| Crystal | Symmetry | Case | Functional | Remark | Surface energy γ [J/m²] |
|---|---|---|---|---|---|
| RhNiAs | P4/nmm | (100) surface, 12.4 Å film | PET-MAD-S 1.6 (machine-learned potential) | - | 1.59 |
| trilithium antimonide (11-20) | P63/mmc | thickness t = 9.1 Å | PET-OMat-S (machine-learned potential) | - | 0.51 |
| tin(IV) oxide (100) | I4/m | thickness t = 16.2 Å | r²SCAN | doubtful: it includes the strain energy of another functional's geometry | 1.02 |
| Sn4GeSeTe4 (11-20) | R3m | thickness t = 4.4 Å | GGA-PBE | - | 0.16 |
| C3Si5 (11-20) | R3m | thickness t = 6.4 Å | WC | doubtful: it includes the strain energy of another functional's geometry | 1.76 |
| Be2CaAs2 (11-20) | P-3m1 | thickness t = 7.7 Å | PET-OMat-S+D3(BJ) (machine-learned potential) | - | 0.99 |
| Pt2GeSi (100) | Pmma | thickness t = 5.0 Å | GGA-PBE | - | 0.58 |
| tetragonal germanium(IV) oxide (100) | - | thickness t = 11.2 Å | PBE+D3(BJ) | doubtful: it includes the strain energy of another functional's geometry | 1.15 |
| AlB2-type zirconium boride (11-20) | - | thickness t = 4.7 Å | r²SCAN | - | 3.40 |
| In2GaAs3 | Imm2 | (100) surface, 8.4 Å film | PET-OMat-S (machine-learned potential) | - | 0.46 |
| MoWSi4 (100) | Cmmm | thickness t = 9.1 Å | GGA-PBEsol | - | 2.49 |
| CaCl2 | Fm-3m | (311) surface, 10.0 Å film | LDA | - | 0.51 |